We ran SevenNet-0 (machine-learned potential) on hexagonal AlInO6Sc2 in P-6m2, no. 187 and found that its shear modulus (Hill average) is 66.26 GPa, its Young's modulus (Hill average) is 175.9 GPa, its elastic constant C11 is 263.1 GPa, its elastic constant C12 is 157.8 GPa, its elastic constant C13 is 112.8 GPa and its elastic constant C33 is 246.3 GPa.
When WZ AlAs is calculated with PBE+D4, the shear modulus (Hill average) is 38.87 GPa, the Young's modulus (Hill average) is 99.16 GPa, the elastic constant C11 is 131.1 GPa, the elastic constant C12 is 51.78 GPa and the elastic constant C13 is 36.28 GPa. Measurements on AlAs (F-43m) find a shear modulus of 44 GPa and a Young's modulus of 116 GPa.